formula, space group, system, method, remark, result
(100) TiAuIn surface, F-43m, TiIn termination above Au, DFT-r2SCAN, -, vacuum work function 4.18 eV
(101) ordered CuIn0.5Ga0.5Te2 surface, I-4, "Te termination above In, from the bulk band edges", DFT-HSE06, -, VBM depth below vacuum 5.15 eV
Zn5Se4S, R3m, "F on Se's site, site 3a at 0 0 0.15, in the growth that favours it most", r2SCAN with HSE06 band edges, -, formation energy in the +1 charge state with the Fermi level at the valence band maximum -0.11 eV; formation energy in the -1 charge state with the Fermi level at the valence band maximum 3.68 eV
anatase titanium dioxide, I4_1/amd, vacancy on the O sublattice paired with a vacancy on the O sublattice, DFT-HSE06, -, pair binding energy (isolated defects minus complex) for V_O (q = +2) + V_O (q = +2) -> (V_O–V_O) (q = +4) -0.19 eV
(110) SmBS3 surface, Pna2_1, "B termination above 2 S, from the bulk band edges", DFT-HSE06, 4f levels left out, electron affinity 3.67 eV
8H-zinc sulfide, -, "vacancy on the S sublattice, site 2b at 1/3 2/3 0.47", DD-RSH-CAM, -, (+2/0) transition level above the valence band 1.88 eV; (+2/0) transition level below the conduction band 2.22 eV; (0/-1) acceptor level above the valence band 3.60 eV; (0/-1) acceptor level below the conduction band 0.50 eV; (-1/-2) double acceptor level above the valence band 3.78 eV; (-1/-2) double acceptor level below the conduction band 0.31 eV
ordered Cd0.125Zn0.875Se, F-43m, "Pr atom occupying a Cd lattice site, in the growth that favours it most", r2SCAN with HSE06 band edges, further charges may be stable, formation energy in the +1 charge state with the Fermi level at the valence band maximum 0.30 eV; formation energy in the 0 charge state with the Fermi level at the valence band maximum 2.49 eV
Cd4BeS5, I-4, Li on Cd's site, DFT-HSE06, -, (+1/-1) transition level above the valence band 0.48 eV; (+1/-1) transition level below the conduction band 2.12 eV